First-principles data

| Formula | System | Functional | Remark | Quadrupole coupling C_Q of ¹⁷O [MHz] |
|---|---|---|---|---|
| non-crystalline InGaZnO4 formed by cooling at 3 kelvin per picosecond | O atom (bonded to 2 In and 2 Zn at 1.98 to 2.24 Å), quenched structure 2, no defects | r2SCAN with semicore states | such values missed their lab check; a learned potential made the glass | -2.22 |